DFT results

compound, symmetry, theory, remark, calculated E_g [eV]
NaAgF2, "P2_1/m, #11", DFT-r2SCAN, -, 1.29
Ta2W3Ru2, "R-3m, #166", DFT-HSE06, -, 0.00
Ag2CdPbS2Se2, "Fmm2, #42", HSE12+SOC, doubtful, 0.53
Na2AlGaSe4, I-42m, DFT-HSE06, -, 3.04